- a-Zn0.77Ge0.13Si0.1O1.23: r2SCAN with HSE06's shift (remark: a learned potential made the glass) refractive index at 633 nm 1.916
- a-B0.6C0.35N0.05 (mass density 2.503 g cm⁻³): r2SCAN with HSE06's shift (remark: a learned potential made the glass; this method failed a lab check: refractive index) refractive index at 633 nm 3.122
- a-InZnOx (In:Zn = 62:38): r2SCAN with HSE06's shift (remark: a learned potential made the glass) refractive index at 633 nm 2.139
- a-Zn0.58Si0.3W0.12O1.54: r2SCAN with HSE06's shift (remark: a learned potential made the glass) refractive index at 633 nm 1.789
- a-N-Si (49 at.% Si, balance N, mass density 2.551 g cm⁻³): r2SCAN with HSE06's shift (remark: a learned potential made the glass; this method failed a lab check: refractive index) refractive index at 633 nm 2.241
- a-C-B-N-Si (27 at.% B, 23 at.% N and 21 at.% Si, balance C, mass density 2.329 g cm⁻³): r2SCAN with HSE06's shift (remark: a learned potential made the glass; this method failed a lab check: refractive index) refractive index at 633 nm 2.356
- a-Zn0.73W0.2Si0.07O1.47: r2SCAN with HSE06's shift (remark: a learned potential made the glass) refractive index at 633 nm 1.963
- a-Si0.69La0.21Al0.1O1.85: r2SCAN with HSE06's shift (remark: a learned potential made the glass) refractive index at 633 nm 1.631